Calculated properties

Crystal & Case & Theory & Remark & Result \\
\hline
hydroxylated h-La2O3(0001) with 10.0 OH nm⁻² & surface O atom (bonded to 2 H and 2 La; donating 2 H bonds to O; 0.3 Å above the adsorbate-free surface's top heavy atom) beside reacted HBr (split into Br (on La) and H (on O)), coverage 0.83 per nm² & PBEsol ΔSCF on r2SCAN+rVV10 geometries & its lab check passed, but had no case like this; one of several forms of this termination; the surface is metastable, as it has a lower form; other products may be lower; a little less sure, as it converged slowly & binding energy Eb of the oxygen 1s level with respect to the vacuum level of the surface without adsorbates (calibrated to one measured line) 536.09 eV \\
gaseous SiMe3(OAc) & name: (acetato)trimethylsilane & CCSD(T)//ωB97X-D3(BJ) & not checked against measurements; the ion is at best metastable & AEA -0.88 eV; E(neutral) − E(anion) at the anion's equilibrium geometry 1.19 eV \\
a single Al adatom on Pt(111) under 1.5% of biaxial compression & - & transition-state theory on PBEsol with r2SCAN+rVV10's prefactor & not checked against measurements & hopping rate per path in the easiest direction at 25 °C 7.7e+08 s⁻¹; hopping rate per path in the easiest direction at 100 °C 4.4e+09 s⁻¹; hopping rate per path in the easiest direction at 250 °C 3.2e+10 s⁻¹; hopping rate per path in the easiest direction at 400 °C 9.8e+10 s⁻¹ \\
Ca-Si co-doped wurtzite GaN with 8.33% Ca and 8.33% Si on the cation sites & (0001) film at +2% biaxial strain, one quasi-random Ga40Ca4Si4N48 cell, lowest unconstrained path found for polarization reversal in 48 formula units & GGA-PBEsol & not checked against measurements & activation barrier for ferroelectric switching 81.6 meV per formula unit \\
α-AlF3(01-12) with a single AlF3 ad-unit & reaction Al(CF3COO)2* + F* + CF3COOH(g) → Al(CF3COO)3* + HF(g) at the added Al atom (originally bonded to 5 F), 1.92 nm² cell & RPBE//r2SCAN+rVV10 & not checked against measurements; a state may be metastable & reaction energy of the ligand's uptake 0.86 eV \\
W self-diffusion along the coincidence interface of W(110) with Al-terminated α-Al2O3(0001) & matched at 11:4 surface cells, rotated by 7.1°, Al2O3 strained by 3% and -3.4% & r²SCAN & this method missed its lab check; an idealized interface; metastable, as the host can rebuild around the defect; the cell's two interfaces act on each other across the thin layer & activation energy for W self-interstitial migration along [-111] 2.33 eV; activation energy for W self-interstitial migration along [1-12] 2.33 eV \\
[Ag(C3H4N2)(OH)](aq) + C3H3N2⁻(aq) ⇌ [Ag(C3H3N2)2]⁻(aq) + H2O & ligand, in any protonation state: imidazole & LC-ωPBE-D3(BJ)/SMD//B3LYP-D4 with no outer waters & the same calculation in ωB97M-V/SMD missed its lab check; the method's mean absolute error on like measurements is 10.4 log units & log10 of the stability constant at 25 °C 8.6 \\
clean, 2×1-reconstructed (001) face of silicon & band of the Ge-Si stretch of SiH2 bonded to Cl and Ge (mixed with the motion of the slab's own bonds; one mode per cell) at the reacting site after the step SiH3Cl(g) → SiH2Cl* + H* (at the two atoms of one dimer (bare Si and bare Ge)), 2.4 nm² cell & rev-vdW-DF2 & the product may have lower forms & avg. bond length (stretching bonds) 2.386 Å \\